Simulation summary

1. diindium trisulfide (In2S3) (Imm2), (1 1 0) facet, 11.2 Å film: HSE06 theoretical band gap E_g 2.80 eV [observed: bulk In2S3 (β, I41/amd): band gap 2.0 eV (direct)]
2. HfWTi2O8, (100)-cut slab, about 10 Å thick ({100} on the underlying tetragonal axes), with S for the outermost O: HSE06 (remark: doubtful) theoretical band gap E_g 0.53 eV
3. Y2STeSe (Cm): DD-PBE0 theoretical band gap E_g 2.24 eV
4. Hf2TiO6 (P4_2/mnm), (0 0 1) facet, 14.0 Å film: r2SCAN+D3(BJ) theoretical band gap E_g 3.06 eV